Computed values

Mg2Sc2MoWO8 (C2/m) by DFT (r2SCAN) (remark: not the ground state; doubtful: two programs disagree under PBEsol) => highest spin moment of any atom 1.582 μ_B, alloy formation enthalpy from the Imma parent compounds MgScMoO4 and MgScWO4 -73.40 meV per atom
MnNb2O6 (C2/m, #12) by TASK => hole eff. mass (directional harmonic avg.) 1.192 m_0, highest spin moment of any atom 4.553 μ_B
B19 MoRh (Pmma, #51) by DFT (PBEsol) => bulk modulus B 297 GPa
SrAl2Te4 (I422, #97), (001) plane strained biaxially by -2.25%, remaining dimensions unchanged by DFT (PBEsol) => elastic strain energy 6.609 meV per atom, average in-plane normal stress (+ tensile, − compressive) -1.533 GPa